Calculated properties

Sr2PbTiO6 (I4/m) by MACE-MPA-0+D3(BJ) (machine-learned potential) → atomic volume 13.4 Å³ per atom
Ga3Al3Sb5P (P3m1) by PET-OMat-S (machine-learned potential) → second-order elastic constant C44 24.04 GPa